Computed values

r2SCAN+rVV10//rev-vdW-DF2 gives dissociation of adsorbed Ru(acac)2(CO)2 into Ru(acac)(CO)2* and acac* on ruthenium(0001) bearing a C2H5 precoverage of 4.4 nm⁻² (1.59 nm² cell, acac: acetylacetonate) (remark: the same calculation in rev-vdW-DF2 missed its lab check on clean surfaces' barriers; the layer rearranges into a higher form than its reference, and a lower one may exist; the search may have missed a lower arrangement of the layer; a lower path may have been missed; any barrier to entering the layer is left out) an apparent activation energy relative to the gas-phase reactant of -0.39 eV.